Simulation summary

crystal  space group  functional  remark  result
Na₃AlAsP  C2/m, #12  DFT (PBEsol)  -  shear modulus (Hill average) 14.25 GPa; Young's modulus (Hill average) 36.01 GPa; highest zone-centre vibration of the computed cell 384.1 cm⁻¹; energy of mixing from Na3AlAs2 and Na3AlP2 in the Ibam structure 1.377 meV/atom; Poisson's ratio (Hill average) 0.263; longitudinal speed of sound in a polycrystal 4.280 km/s
Cu₂HgSnS₂Se₂  Fmm2, #42  MACE-MPA-0 (machine-learned potential)  -  shear modulus (Hill average) 17.94 GPa; Young's modulus (Hill average) 48.44 GPa; Poisson's ratio (Hill average) 0.350; longitudinal speed of sound in a polycrystal 3.644 km/s; transverse speed of sound in a polycrystal 1.750 km/s; elastic Debye temperature 204.0 K
SrCaCdGa  F-43m  SevenNet-0 (machine-learned potential)  -  shear modulus (Hill average) 10.39 GPa; Young's modulus (Hill average) 27.96 GPa; elastic constant C11 43.43 GPa; elastic constant C12 23.56 GPa; elastic constant C44 10.70 GPa; Poisson's ratio (Hill average) 0.346
BeCdSn₂As₄  I4̄2m, #121  MACE-MPA-0 (machine-learned potential)  -  shear modulus (Hill average) 22.03 GPa; Young's modulus (Hill average) 58.66 GPa; elastic constant C11 80.18 GPa; elastic constant C12 48.99 GPa; elastic constant C13 48.22 GPa; elastic constant C33 71.41 GPa
RbNaTe  P4/nmm, #129  DFT (PBEsol)  -  shear modulus (Hill average) 9.05 GPa; Young's modulus (Hill average) 23.12 GPa; elastic constant C11 32.08 GPa; elastic constant C12 6.32 GPa; elastic constant C13 13.23 GPa
Ti6Si2As  P-62m  PET-OMAD-S (machine-learned potential)  -  shear modulus (Hill average) 66.32 GPa; Young's modulus (Hill average) 172.1 GPa; elastic constant C11 242.0 GPa; elastic constant C12 94.70 GPa; elastic constant C13 113.9 GPa; elastic constant C33 162.1 GPa
Ga₃BAsSb₂P  Pm, #6  PET-OMAD-S (machine-learned potential)  -  shear modulus (Hill average) 38.03 GPa; Young's modulus (Hill average) 95.90 GPa; Poisson's ratio (Hill average) 0.261; Vickers hardness (empirical estimate) 5.742 GPa; longitudinal speed of sound in a polycrystal 4.654 km/s; transverse speed of sound in a polycrystal 2.647 km/s
HfZrN₂O  I4mm, #107  DFT (PBEsol)  -  shear modulus (Hill average) 41.08 GPa; Young's modulus (Hill average) 113.7 GPa; elastic constant C11 200.0 GPa; elastic constant C12 139.1 GPa; elastic constant C13 132.1 GPa
In₄NP₂As  P3m1, #156  PET-MAD-S 1.6 (machine-learned potential)  -  shear modulus (Hill average) 30.40 GPa; Young's modulus (Hill average) 79.86 GPa; elastic constant C11 110.6 GPa; elastic constant C12 52.48 GPa; elastic constant C13 44.06 GPa; elastic constant C33 141.2 GPa
CoNi₃  R3̄m, #166  EAM (force field)  -  shear modulus (Hill average) 31.74 GPa; Young's modulus (Hill average) 90.00 GPa; elastic constant C11 262.5 GPa; elastic constant C12 162.0 GPa; elastic constant C13 104.1 GPa; elastic constant C33 385.5 GPa
PtSeO₄  I4̄, #82  MACE-MPA-0 (machine-learned potential)  -  shear modulus (Hill average) 25.58 GPa; Young's modulus (Hill average) 63.77 GPa; elastic constant C11 126.3 GPa; elastic constant C12 -0.19 GPa; elastic constant C13 24.02 GPa; elastic constant C33 49.91 GPa
Ti2NiAl3  R-3m  PET-OMat-S (machine-learned potential)  -  shear modulus (Hill average) 87.85 GPa; Young's modulus (Hill average) 214.1 GPa; elastic constant C11 238.8 GPa; elastic constant C12 57.94 GPa; elastic constant C13 74.97 GPa; elastic constant C33 247.9 GPa
SnZrSi₂O₇  C2, #5  DFT (PBEsol)  -  shear modulus (Hill average) 58.91 GPa; Young's modulus (Hill average) 151.8 GPa; Poisson's ratio (Hill average) 0.288; longitudinal speed of sound in a polycrystal 6.652 km/s; transverse speed of sound in a polycrystal 3.630 km/s
ScWN₃  Pm, #6  PET-MAD-S 1.6 (machine-learned potential)  -  shear modulus (Hill average) 56.12 GPa; Young's modulus (Hill average) 146.6 GPa; Poisson's ratio (Hill average) 0.306; longitudinal speed of sound in a polycrystal 5.547 km/s; transverse speed of sound in a polycrystal 2.931 km/s; elastic Debye temperature 407.0 K
Bi₂P₂Te₄I₃Br  Cm, #8  PET-OMat-S+D3(BJ) (machine-learned potential)  -  shear modulus (Hill average) 9.22 GPa; Young's modulus (Hill average) 23.87 GPa; highest zone-centre vibration of the computed cell 276.8 cm⁻¹; energy of mixing from BiPTe2I2 and BiPTe2Br2 in the Pm structure 2.811 meV/atom; Poisson's ratio (Hill average) 0.294
ScCu3Ga2O6  P-3m1  DFT (PBEsol)  -  shear modulus (Hill average) 54.51 GPa; Young's modulus (Hill average) 146.7 GPa; elastic constant C11 223.4 GPa; elastic constant C12 82.99 GPa; elastic constant C13 109.6 GPa
ZrAuRh  I4mm  SevenNet-0 (machine-learned potential)  -  shear modulus (Hill average) 20.24 GPa; Young's modulus (Hill average) 58.18 GPa; elastic constant C11 165.5 GPa; elastic constant C12 157.8 GPa; elastic constant C13 142.6 GPa; elastic constant C33 177.0 GPa
Zr2HfGa5  I4mm  PET-OMat-S (machine-learned potential)  doubtful: the cell is unstable against strain in DFT  shear modulus (Hill average) 21.86 GPa; Young's modulus (Hill average) 61.22 GPa; elastic constant C11 133.3 GPa; elastic constant C12 87.75 GPa; elastic constant C13 82.02 GPa; elastic constant C33 148.9 GPa
LaZr₂CoIr  Cmcm, #63  MACE-MPA-0 (machine-learned potential)  -  shear modulus (Hill average) 21.03 GPa; Young's modulus (Hill average) 59.03 GPa; Poisson's ratio (Hill average) 0.403; longitudinal speed of sound in a polycrystal 3.853 km/s; transverse speed of sound in a polycrystal 1.551 km/s; elastic Debye temperature 187.3 K
Be2HgZnS4  R3m  PET-MAD-S 1.6+D3(BJ) (machine-learned potential)  -  shear modulus (Hill average) 36.54 GPa; Young's modulus (Hill average) 94.78 GPa; elastic constant C11 120.0 GPa; elastic constant C12 49.49 GPa; elastic constant C13 46.50 GPa; elastic constant C33 186.9 GPa
CeNiAs  P63/mmc  SevenNet-0 (machine-learned potential)  -  shear modulus (Hill average) 26.81 GPa; Young's modulus (Hill average) 74.06 GPa; elastic constant C11 158.4 GPa; elastic constant C12 121.7 GPa; elastic constant C13 73.31 GPa; elastic constant C33 117.0 GPa
LaY₂Cu  P4mm, #99  SevenNet-l3i5 (machine-learned potential)  -  shear modulus (Hill average) 14.31 GPa; Young's modulus (Hill average) 38.67 GPa; elastic constant C11 67.34 GPa; elastic constant C12 29.64 GPa; elastic constant C13 34.00 GPa; elastic constant C33 59.02 GPa
AlGaSe₅  I4̄, #82  DFT (PBEsol)  -  shear modulus (Hill average) 23.77 GPa; Young's modulus (Hill average) 54.75 GPa; highest zone-centre vibration of the computed cell 369.5 cm⁻¹; energy of mixing from Ga2Se5 and Al2Se5 in the I4/m structure 1.159 meV/atom; Poisson's ratio (Hill average) 0.152; longitudinal speed of sound in a polycrystal 3.434 km/s
Zr₅WC₃  P3m1, #156  MACE-MPA-0 (machine-learned potential)  -  shear modulus (Hill average) 50.87 GPa; Young's modulus (Hill average) 133.6 GPa; elastic constant C11 249.5 GPa; elastic constant C12 66.57 GPa; elastic constant C13 67.67 GPa; elastic constant C33 181.5 GPa